Simulation summary

At the r²SCAN level, Sr4ScTi3O12 [No. 229] shows a strontium electric field gradient (Vzz) of 0.35 ×10²¹ V/m², a ηQ(Sr) of 0.00, a size of the Sr NMR quadrupolar coupling CQ of 2.57 MHz, a highest-frequency Sr NQR line of 0.429 MHz, a scandium electric field gradient (Vzz) of 0.00 ×10²¹ V/m² and a titanium electric field gradient (Vzz) of -5.34 ×10²¹ V/m².
According to r2SCAN+U, CuZnPdO4 [Imma] has a copper electric field gradient (Vzz) of -15.9 ×10²¹ V/m², a ηQ(Cu) of 0.05, a size of the Cu NMR quadrupolar coupling CQ of 84.6 MHz, a highest-frequency Cu NQR line of 42.3 MHz, a zinc electric field gradient (Vzz) of 1.16 ×10²¹ V/m² and a ηQ(Zn) of 0.02.
According to r²SCAN, Ra3Hf2O7 [No. 139] has a hafnium electric field gradient (Vzz) of -5.45 ×10²¹ V/m², a ηQ(Hf) of 0.00, a size of the Hf NMR quadrupolar coupling CQ of 444 MHz and a highest-frequency Hf NQR line of 95.1 MHz.
According to r²SCAN, Ag4BiSb [No. 216] has a silver electric field gradient (Vzz) of -10.5 ×10²¹ V/m², a ηQ(Ag) of 0.00, a bismuth electric field gradient (Vzz) of 0.00 ×10²¹ V/m² and an antimony electric field gradient (Vzz) of 0.00 ×10²¹ V/m².
At the r2SCAN+rVV10 level, Ag2CdSnS4 [No. 6] shows a cadmium electric field gradient (Vzz) of 9.12 ×10²¹ V/m², a ηQ(Cd) of 0.96, a tin electric field gradient (Vzz) of -11.6 ×10²¹ V/m² and a ηQ(Sn) of 0.36.
At the r²SCAN level, NiIrIn2 [No. 123] shows a nickel electric field gradient (Vzz) of -1.44 ×10²¹ V/m², a ηQ(Ni) of 0.00, a size of the Ni NMR quadrupolar coupling CQ of 5.63 MHz, a highest-frequency Ni NQR line of 2.81 MHz, an indium electric field gradient (Vzz) of -2.56 ×10²¹ V/m² and a ηQ(In) of 0.00.
At the r²SCAN level, Sc3Zn4Ga2 [No. 12] shows a gallium electric field gradient (Vzz) of 6.18 ×10²¹ V/m², a ηQ(Ga) of 0.01, a size of the Ga NMR quadrupolar coupling CQ of 25.6 MHz and a highest-frequency Ga NQR line of 12.8 MHz.
According to r2SCAN+U+rVV10, K3LiMn2Br9 [No. 164] has a lithium electric field gradient (Vzz) of 0.00 ×10²¹ V/m², a manganese electric field gradient (Vzz) of 0.44 ×10²¹ V/m², a ηQ(Mn) of 0.00, a size of the Mn NMR quadrupolar coupling CQ of 3.50 MHz and a highest-frequency Mn NQR line of 1.05 MHz.